Calculated properties

When an O atom (neighbours Zn at 1.88 Å (which has 3 O), Zn at 1.94 Å (4 O), In at 2.12 Å (4 O); 2.99 Å from the defect) at an O vacancy (charge +1; the missing O was bonded to 3 In; nearest metals In at 2.2 Å, In at 2.3 Å, In at 3.0 Å, Zn at 3.2 Å and In at 3.7 Å) in reduced-density amorphous InGaZnO4 (ρ = 4.75 g cm⁻³) is calculated with HSE06 on r2SCAN geometries (remark: a learned potential made the glass; this form is never the stable one in HSE06), the integrated s spin density within the atom's PAW sphere is 0.009 electrons and the spin-up minus spin-down p occupancy of the atom's PAW sphere is 0.035 electrons.